Formula, Case, Functional, Q_Bader of Mo (ground state) [e], "Mo Bader charge (core-hole state, incl. hole charge) [e]", Initial-state Mo 3d5/2 CLS range over like atoms (max − min) [eV]
Mo(110) (clean surface), "surface Mo atom (bonded to 10 Mo, and to C of the adsorbate; level with the adsorbate-free surface's top heavy atom; one of 2 alike) beside intact adsorbed SiPh(OMe)3, adsorbate coverage of 0.65 per nm²", r²SCAN on r²SCAN+rVV10 geometries, 0.10, -0.35, 0.19